First-principles data

| crystal | space group | theory | mean interband ε2 from 800 to 2500 nm |
|---|---|---|---|
| orthorhombic TiPd8Zn2 | Immm | r2SCAN meta-GGA | 43 |
| tetragonal BaMgSn3 | I4mm | r2SCAN meta-GGA | 18 |
| MoPd3 | Pmmn | r2SCAN meta-GGA | 48 |
| triclinic Cu4Au3Al2 | P-1 | r2SCAN meta-GGA | 37 |
| rhombohedral Sc4Pd2ZnAl | R-3m | r2SCAN meta-GGA | 16 |
| orthorhombic Pd8Ge2As | Immm | r2SCAN meta-GGA | 48 |
| hexagonal Zr3InC2 | P63/mmc | r2SCAN meta-GGA | 23 |
| cubic Sr12Ag6Al | Im-3 | r2SCAN meta-GGA | 35 |
| hexagonal SnTa3S8 | P63mc | r2SCAN meta-GGA | 14 |
| orthorhombic Y3Pt4Sn4 | Immm | r2SCAN meta-GGA | 30 |
| tetragonal La2MgGa7 | P-4m2 | r2SCAN meta-GGA | 43 |
| tetragonal TiCoGa5 | P4/mmm | r2SCAN meta-GGA | 22 |
| tetragonal NbV4W5 | P4/mmm | r2SCAN meta-GGA | 29 |
| BaSb2As | C2/m | r2SCAN+rVV10 | 6.5 |
| orthorhombic BaSrGe4 | Immm | r2SCAN meta-GGA | 24 |
| Ti3Ni2Si3 | Cmcm | r2SCAN meta-GGA | 34 |
| hexagonal La3RhIn3Si2 | P-62m | r2SCAN meta-GGA | 20 |
| monoclinic Hf4Zn2Al5 | P2/m | r2SCAN meta-GGA | 40 |
| Sc6C2S | P-31m | r2SCAN meta-GGA | 22 |
| NiPt5 | P4/mmm | r2SCAN meta-GGA | 52 |
| tetragonal VNiRhGa | I-4m2 | r2SCAN meta-GGA | 37 |
| rhombohedral Nb3V3Ir2 | R32 | r2SCAN meta-GGA | 63 |
| tetragonal TiNb14Sn | P4/mmm | r2SCAN meta-GGA | 55 |
| MgRh2Bi | P4/mmm | r2SCAN meta-GGA | 22 |